Simulation summary

La7ScNb24O72 (space group Cm) by DFT-r2SCAN → density 5.02 g/cm³, energy above competing phases 37 meV/atom, cohesive energy 6.85 eV/atom
Li2ZnSiTe4 (space group I-42m, #121) by HSE06+D3 → calculated least direct gap 1.97 eV, calculated band gap with spin-orbit coupling 1.64 eV, density 4.77 g/cm³, energy above competing phases 37 meV/atom
LiMg2Ag2 intermetallic (space group Cmcm, #63), (101) surface plane by DFT-r2SCAN → work function 3.38 eV
Mo2CoB2 (space group Immm), (112) surface by DFT-r2SCAN → adsorption energy of O by r2SCAN -1.41 eV, adsorption energy of N by r2SCAN -1.28 eV, adsorption energy of N less that of O by r2SCAN 0.132 eV
barium mercury oxide (BaHgO2) (space group R-3m, #166), neutral oxygen vacancy, in the oxygen-rich limit by DFT-r2SCAN → formation energy 2.39 eV
lead thulium sulfide (PbTm2S4) (space group Pnma, #62) by r2SCAN+rVV10 (remark: 4f moments left out) → net magnetic moment 0.00 μB/atom
tantalum aluminum nitride (Ta3Al2N) (space group P4132, #213), (111) surface plane by DFT-r2SCAN → surface energy 2.37 J/m2
calcium molybdenum oxide (CaMo2O4) (space group Fd-3m, #227), (210) surface plane by r2SCAN+U → surface energy 1.65 J/m2
Zn2TeO5 (space group C2/c, #15) by DFT-HSE06 → calculated least direct gap 3.27 eV, calculated band gap with spin-orbit coupling 3.11 eV
Pt2InSn2 intermetallic (space group P63/mmc, #194) by DFT-r2SCAN → volume 21.5 Å³/atom
LiMgBO3 (space group C2/c, #15) by DFT-r2SCAN → volume 9.4 Å³/atom
Zr3CoGa3 intermetallic (space group Cmcm, #63) by DFT-r2SCAN → volume 17.8 Å³/atom